Simulation summary

Task: estimate the PET-OMat-S (machine-learned potential) result for Pb₂CdS₃ (P3̄m1).
Answer: modulus of rigidity (Hill average) 20.52 GPa, VRH Young's modulus 54.99 GPa, elastic stiffness coefficient c11 79.28 GPa, elastic stiffness coefficient c12 45.26 GPa, elastic stiffness coefficient c13 45.13 GPa and elastic stiffness coefficient c33 87.25 GPa